Calculated properties

At the r²SCAN level, HfTi3Pd12 in P4/mmm shows a lightness in the CIE L*a*b* color space of 84, a colour parameter a* of -1, a b* coordinate in CIELAB colour space of 6 and a C*ab of 6.